Simulation summary

Calculations on tetragonal AgCuInNi in P4/mmm (2 + 2 superlattice) with GGA-PBE yield a V/N of 15.4 Å³/atom.